First-principles data

Q: What does r²SCAN give for CaCoB14 (space group Imma)?
A: The mh* along b is 2.1 m_e, the mh* (∥ a) is 2.4 m_e and the hole eff. mass (c direction) is 3.0 m_e.

Task: estimate the r²SCAN+rVV10 result for Ga₂CdPo₄ (space group I4̄).
Answer: mh (∥ ab) 0.38 m_e and hole eff. mass (c direction) 0.46 m_e

Q: What does r²SCAN+U give for NiMg₃₀CuO₃₂ (space group P4/mmm)?
A: The mh (∥ ab) is 45 m_e and the hole eff. mass (c direction) is 0.71 m_e.

Q: What does r²SCAN+U give for V₂ScO₆ (space group Cm)?
A: The mh* along b is 4.6 m_e.